La6Bi2AsTe3 in P-1, Pb substituting for Bi, 1 in 6; TM (remark: doubtful: it includes the strain energy of another functional's geometry); substitution energy 0.96 eV
NiCr2TiO6 in R3, Bi_Ti, 1 of 4 replaced; AM05; calculated energy separation between the highest filled and lowest empty states 0.181 eV
CsRhSe2 in R3m; HSE06 hybrid DFT; calculated smallest direct gap 1.998 eV; harmonic average of the effective mass of holes over crystal directions 1.369 mₑ
(110) MgZr3Ti2 surface in P4/mmm, d_slab = 6.4 Å; DFT-LDA; work function φ 3.20 eV
Cd3Zn4Te7 in R3m; DFT (PBEsol); bulk elastic modulus 45 GPa
(11-20) Y2SbTe surface in R-3m, d_slab = 6.5 Å; r2SCAN meta-GGA; nearest-neighbor distance averaged over all atoms 3.023 Å; slab thickness between the outermost nuclei 4.737 Å; shortest interatomic contact 2.945 Å
phosphonium bromide in P4/nmm, atomically thin sheet, 3 ML; rev-vdW-DF2; ionization energy 7.17 eV
SrSn2Te3 in P-3m1, neutral V_Sn, 24-atom supercell, elemental reference states; MACE-MPA-0 (machine-learned potential); formation energy E_f 0.93 eV